First-principles data

CHICO adsorbed on the Ru(0001) surface; rev-vdW-DF2 (remark: some starts fell apart, so it may be short-lived); vibrational zero-point energy change accompanying adsorption: 0.01 eV; net atoms-in-molecules (AIM) charge of the adsorbate: -0.64 e; adsorbate-induced work function change, one adsorbate per 1.02 nm²: -0.49 eV; highest adsorbate normal-mode frequency (harmonic approximation): 3030 cm⁻¹
zinc-blende indium monophosphide (F-43m), Ir at the In position, spin-polarized, total moment 0 μB at charge state +2 and 1 μB at charge state +1; DD-r2SCAN; total mass-weighted distortion ΔQ (+2/+1): 2.34 amu^½ Å; largest atom displacement on changing charge state, +2/+1: 0.11 Å
amorphous InGaZnO4, In atom (bonded to 6 O; 3.21 Å from the defect) at interstitial H (charge -1; as a hydroxyl; nearest metals Ga at 2.2 Å, Zn at 2.4 Å, Ga at 2.4 Å, In at 2.9 Å and Ga at 3.0 Å); r2SCAN (remark: such values missed their lab check, which had only other elements; a learned potential made the glass; metals trap two of the electrons, and in HSE06 such forms are almost never as stable as charge +1; includes a lasting rearrangement of the glass); nuclear quadrupole interaction constant C_Q(¹¹⁵In): 171 MHz; asymmetry ηQ of the quadrupole coupling tensor: 0.35
Cl on Sb's site in free-standing monolayer antimonene (buckled honeycomb); r2SCAN+rVV10 + SOC (remark: the same atoms are lower as another defect; such values missed their lab check); (1+/0) level relative to the valence band maximum: -0.75 eV; (1+/0) level's depth below the conduction band minimum: 1.98 eV; (+1/0) transition level referenced to vacuum: -5.55 eV; (0/1−) level relative to the valence band maximum: 1.10 eV; (0/1−) level's depth below the conduction band minimum: 0.13 eV; (0/-1) transition level referenced to vacuum: -3.70 eV
TiO2 (anatase, 8 f.u.) with Sc on 2 of the Ti sites and Cl on 2 of the O sites, most stable configuration found, fully relaxed cell, P1 symmetry, ideal anatase axes with a ≤ b; LDA (remark: the same calculation in r2SCAN+rVV10 missed its lab check); soft-mode frequency along the a axis: 271 cm⁻¹; b-axis soft-mode frequency: 146 cm⁻¹; soft TO mode frequency for E ∥ c: 309 cm⁻¹; fractional soft-mode contribution to ε_ion along a: 0.33; relative contribution of the soft mode to the lattice dielectric constant along b: 0.14; fraction of the c-axis ionic permittivity due to the soft mode: 0.14
substitutional In on the Se site in freestanding InSe monolayer; r2SCAN+rVV10 (remark: a further charge may be stable); stable charge state at midgap Fermi level: 0.00 e
gaseous MoO(NH2NH)(OH)Br2; ωB97X-D3(BJ); dipole moment: 5.58 D
BaCu2As2 (I4/mmm), r2SCAN structure; r2SCAN + SOC + Boltzmann transport with a constant mean free path (remark: the same calculation in r2SCAN missed its lab check); apparent Hall density at T = 295 K based on the magnitude of the average RH: 6.01 ×10²² cm⁻³; Hall mobility μH at 295 K per nanometer of mean free path: 0.678 cm²/(V s)
aqueous conversion of [Fe(HCO3)(OH)(H2O)4]⁺ (octahedral, sextet, ligand bound by 1 O, protonated at O) to [Fe(CO3)(H2O)4]⁺ (octahedral, sextet, ligand bound by 2 O), balanced by liquid water; ligand, in any protonation state: carbonate; PBE0-D3(BJ)/SMD//B3LYP-D4 with no outer waters (remark: not checked against measurements); standard Gibbs energy change (ΔG°, 25 °C): 7.4 kJ mol⁻¹
a Ga dangling bond (backed by three N) near the interface of SiO2 on the polar faces of GaN, 0.7 Å into the GaN from interface 1, the Ga face, (0001), of GaN against SiO2, total charge 0, reaction: Ga• + H2 → Ga-H + H; r2SCAN (remark: one path at one site in one model; the released atom ends up bonded, not free; the reactants have a lower arrangement; not checked against measurements); initial-state energy relative to the isolated neutral dangling bond and gas-phase H2: 0.49 eV
H2 adsorbed on the Rh(111) surface; rev-vdW-DF2 (remark: this method missed its lab check); adsorbate binding energy (negative = attractive): -0.47 eV
gas-phase fragmentation of the GeH2Br2⁻ anion to GeHBr2⁻ and atomic hydrogen; ωB97M-V//ωB97X-D3(BJ) (remark: not checked against measurements); energy of dissociation at 0 K: 1.41 eV